| Formula | Symmetry | Case | Theory | Remark | E_rel (q = 0, from the q = -1 geometry) [eV] | HR factor, q = 0, starting at the q = -1 geometry | Effective phonon energy at charge 0, 0/-1 configuration coordinate [meV] | E_rel (q = -1, from the q = 0 geometry) [eV] | HR factor, q = -1, starting at the q = 0 geometry | Effective phonon energy at charge -1, 0/-1 configuration coordinate [meV] |
|---|---|---|---|---|---|---|---|---|---|---|
| diamond cubic Si | Fd-3m | Au on Si's site next to interstitial Cr, net spin 3 μB at charge 0 and 4 μB at charge -1 | HSE06 | such values missed their lab check | 0.11 | 6.7 | 16 | 0.09 | 6.2 | 15 |